Computed values

Compound & Space group & Functional & Remark & Result \\
\hline
Hf3Ti2Sn & Cmmm & r²SCAN & - & bare plasma frequency ω$_{pl}$ 1.54 eV; Fermi velocity v$_{F}$ (rms) 1.87 ×10⁵ m/s; λ × ρ$_{0}$ 44.1 ×10⁻¹⁶ Ω m²; lowest Drude plasma frequency 1.27 eV; Drude plasma energy (maximum over directions) 1.66 eV; ρλ product along the best axis 36.9 ×10⁻¹⁶ Ω m² \\
K2MnSb2Se6 & C2/m & r²SCAN+rVV10 & - & Mn-3d N(E$_{F}$) per eV per Mn atom 0.43; Sb-5s N(E$_{F}$) per eV per Sb atom 0.36; Sb-5p N(E$_{F}$) per eV per Sb atom 0.043; Se-4p N(E$_{F}$) per eV per Se atom 0.60 \\
TbNi4As2 & P42/mnm, No. 136 & r²SCAN & - & second-order elastic constant C$_{11}$ 224 GPa; second-order elastic constant C$_{12}$ 119 GPa; second-order elastic constant C$_{13}$ 127 GPa; second-order elastic constant C$_{33}$ 261 GPa; second-order elastic constant C$_{44}$ 82.0 GPa; second-order elastic constant C$_{66}$ 80.8 GPa \\
Rb$_{2}$LiCl$_{3}$ & Cmcm & r²SCAN+rVV10 & - & Li-site V$_{zz}$ 0.02 ×10²¹ V/m²; asymmetry parameter η of the Li EFG tensor 0.37; unsigned quadrupole coupling constant (QCC) of Li 0.019 MHz; Li NQR frequency ν$_{NQR}$ (highest line) 0.010 MHz \\
Ta$_{4}$CS$_{5}$ & C2/m & r²SCAN & - & N(E$_{F}$) 0.16 per eV per atom \\
VCoAl$_{5}$ & P4/mmm & r²SCAN & - & unscreened free-electron (Drude) plasma energy 3.13 eV; minimum unscreened ħω_p over polarizations 2.92 eV; lowest volume plasmon energy E$_{p}$ 17.30 eV; fraction of incident sunlight absorbed by an opaque specimen 47 %; light transmittance τ$_{v}$ of a 10 nm layer 26 %; width of the energy range where the principal components of Re ε differ in sign 0.00 eV \\
Ti6VS12 & C2/m & r²SCAN & - & distance between the nearest titanium and sulfur atoms 2.37 Å; distance between the nearest vanadium and sulfur atoms 2.46 Å \\
FeCoGaAl & I-4m2 & r²SCAN & - & V/N 12.0 Å³ per atom \\
Ga$_{2}$VCl$_{8}$ & C2/c & r²SCAN+U+rVV10 & - & effective mass m$_{n}$* for electrons 13° away from the c axis 0.50 m_0; m$_{e}$* along b 0.59 m_0; effective mass of electrons at an angle of 13° to the normal of the (100) plane 1.1 m_0 \\
GdCuAl$_{2}$ & Cmmm & r²SCAN & - & heat of formation -0.45 eV per atom \\
Sr$_{3}$Mg$_{2}$ & P4/mbm & r²SCAN & metallic, and in good metals electrons carry most of the heat & B/G ratio 2.26; longitudinal sound velocity 3.44 km s⁻¹; sound velocity v$_{T}$ (shear mode) 1.82 km s⁻¹; Debye-averaged speed of sound 2.03 km s⁻¹; θ$_{D}$ 173 K; κ$_{min}$ 0.32 W/mK \\
Hf$_{4}$NiGa & P4/mcc & r²SCAN & - & V/N 18.7 Å³ per atom \\